Formula, System, Functional, Remark, Result
amorphous In-Ga-Zn-O (In:Ga:Zn = 2:1:2), "O atom (bonded to 2 In and 2 Zn at 1.94 to 2.21 Å), defect-free, quenched sample 4", r2SCAN, "such values missed their lab check; a learned potential made the glass; the sign means little, as η is near 1", nuclear quadrupole coupling constant C_Q of ¹⁷O 2.29 MHz; η (EFG) 0.90
HF-induced splitting of Si(OSiH3)2(OH)-OSiH3 (SiO2 model cluster) at its Si–O bond with H3O⁺ as co-reactant under aqueous conditions, "3 further explicit waters, etchant at 1 mol/L, its parts already together, associative path", ωB97M-V/SMD//B3LYP-D4, this method missed its lab check; the change with temperature is unreliable, Gibbs free energy of activation ΔG‡ at 80 °C for the greatest climb from the reactants or any previously reached minimum 80.6 kJ mol⁻¹; log10 of the reaction rate per bond in 1/s from the Eyring equation at 80 °C with the preassociated etchant complex at 1 M 0.9
gas-phase reaction SbFCl2 → SbCl2 + F, -, a collision-limit estimate on r2SCAN-D4//PBE0-D3(BJ), not checked against measurements, upper bound on log10(k∞/s⁻¹) at 200 °C -33.1; upper bound on log10(k∞/s⁻¹) at 300 °C -24.4; upper bound on log10(k∞/s⁻¹) at 400 °C -18.3
gas-phase reaction NiHBr → Ni + HBr, -, PBE0-D3(BJ), not checked against measurements; a ground state's spin is unsure, reaction enthalpy at 298 K 188.6 kJ mol⁻¹; reaction entropy at a temperature of 298 K and a pressure of 1 bar 95 J/(mol K)